compound; system; theory; remark; kt^2 [%]
wurtzite AlN co-doped with Zn (8.33% of cation sites) and Ti (8.33% of cation sites); stress-free, one quasi-random Al40Zn4Ti4N48 cell; PBEsol; the same calculation in r2SCAN+rVV10 missed its lab check; 9.2
Lu-substituted wurtzite AlN (8.33% cation-site substitution); stress-free, one quasi-random Al44Lu4N48 cell; r2SCAN; the same calculation in r2SCAN+rVV10 missed its lab check; 8.6
wurtzite ZnO with Mg on 25% of the cation sites, with the dopants confined to every second basal plane; stress-free, Zn36Mg12O48 cell; r2SCAN; not checked against measurements; 10.7
wurtzite AlN with Sc on 33.3% of the cation sites; (0001) film at +3% biaxial strain, one quasi-random Al32Sc16N48 cell; PBEsol; "the same calculation in r2SCAN+rVV10 missed its lab check; functionals disagree widely"; 49.7